Calculated properties

- OH-terminated amorphous SiO<sub>2</sub> (4.1 OH nm⁻²), butanoic acid adsorbed, 1.45 nm² cell: transition-state theory on optB88-vdW//r²SCAN+rVV10 (remark: not checked against measurements; one patch of a glass that a learned potential made; the slab has a lower form) molecular desorption activation energy from the local Arrhenius slope at 250 °C 1.39 eV, log10 of the first-order rate constant for molecular desorption in s⁻¹ at 150 °C 2.1, log10 of the first-order rate constant for molecular desorption in s⁻¹ at 250 °C 5.2, log10 of the first-order rate constant for molecular desorption in s⁻¹ at 350 °C 7.4, log10 of the first-order rate constant for molecular desorption in s⁻¹ at 450 °C 8.9